A surface Zr atom (bonded to 8 O; 1.9 Å below the adsorbate-free surface's top heavy atom) beside intact adsorbed Si(nPr)(OMe)3 on hydroxylated monoclinic ZrO2(-111), with 4.5 bridging OH per nm² (coverage 0.75 per nm²) was studied in HSE06 ΔSCF on r2SCAN+rVV10 geometries (remark: its lab check passed, but had no case like this; its calibration, in a metal, may not carry over; a bond of the surface opens; less sure for a transition metal in a compound), where its Zr 3d5/2 core ionization energy (relative to the vacuum level of the surface with no adsorbate, calibrated using one experimental peak) equals 186.33 eV.